Calculated properties

Calculations on tetragonal ZrO$_2$(101) on top of cubic C(110), lattice match 2 with r²SCAN+rVV10 yield a minimum atom–atom distance between film and substrate of 1.42 Å.
With r²SCAN+rVV10 with HSE06 band edges, we obtain for I-4 BPO4(100) on F-43m SiGe(110) a valence band discontinuity ΔE$_v$ (positive if higher in BPO$_4$) of -5.85 eV and a conduction band discontinuity ΔE$_c$ (positive if higher in BPO$_4$) of 2.78 eV.
With r²SCAN+rVV10 with HSE06 band edges, we obtain for a PtSe$_2$/MoSTe van der Waals heterostructure a conduction band discontinuity ΔE$_c$ (positive if higher in PtSe$_2$) of -0.665 eV.
Calculations on a rock-salt NaI(100)/hexagonal SrAgP(10-12) heterostructure with r²SCAN+rVV10 with HSE06 band edges yield a valence band discontinuity ΔE$_v$ (positive if higher in NaI) of -3.62 eV and a conduction band discontinuity ΔE$_c$ (positive if higher in NaI) of -0.0898 eV.
Calculations on PtSe$_2$ monolayer/V(110) with r²SCAN+rVV10 with HSE06 band edges (remark: the sheet didn't stay whole; this method failed a lab check: a barrier's change between two contacts, against spectra) yield a φ$_{Bn}$ of 1.66 eV and a φ$_{Bp}$ of 0.0789 eV.
Calculations on Bi1 In15 Mg9 N32 Sn7 (space group Cm, monoclinic) with r2SCAN yield a ΔH$_f$ of -0.28 eV/atom.
With r²SCAN+rVV10, we obtain for Fd-3m YPt2(110) on P63/mmc K3Sb(0001), fit 2 (remark: this method failed a lab check: work of separation) a work of separation of 1.11 J/m2.
With r2SCAN, we obtain for TlPbBiMg3In2O12 (space group R3) a K$_0$ of 144 GPa.